DFT results

crystal	space group	case	functional	remark	result
zincite (ZnO)	-	indium dopant on a zinc site	HSE06	shallow levels aren't counted	stable charge state for all Fermi levels in the gap 1 e
(31-1) SrCaN2 surface	C2/m	outermost layer Ca, subsurface Sr2N4	r2SCAN	-	surface energy per unit area 0.59 J m⁻²
baddeleyite-type HfO2	-	lanthanum dopant on a hafnium site complexed with an aluminum dopant on a hafnium site	HSE06	the host may rearrange around Al_Hf–La_Hf(+1); a lower state of Al_Hf–La_Hf(+1) may be missing; the host may rearrange around Al_Hf(+1); the host may rearrange around La_Hf(+2)	association energy (positive means attraction) for Fermi level at the host's own trapped hole's level 1.56 eV
Ba3MgTa2O9	P-3m1	Mg on Ba's site, site 1a at 0 0 0	r2SCAN with HSE06 band edges	-	number of unpaired spins in charge state +1 1; number of unpaired spins in charge state 0 0.00
(100) Sr2Au3Ga4Si surface	P-4m2	outermost layer SrAuGa2Si, subsurface SrAu2Ga2 and, on the other side, outermost layer SrAu2Ga2, subsurface SrAuGa2Si	r2SCAN	-	mean surface energy γ 0.83 J m⁻²; mean tensile surface stress averaged over in-plane directions 1.3 N/m
Ba3ScBi3	P21/c	(010) surface, ending in Bi over Ba, half a plane of Ba, half a plane of Ba and ScBi2	r2SCAN+rVV10	-	mean of the two principal surface stresses (tension positive) 0.1 N/m
Gd3BiO7	P-1	(001) surface, ending in half a plane of Bi over 2 O	r2SCAN	-	shift of the outer Bi atoms toward the vacuum, relative to the slab midplane 0.09 Å
(010) Sc2Ge3 surface	Immm	outermost layer Ge, subsurface Sc2Ge	r2SCAN	-	surface energy per unit area 0.89 J m⁻²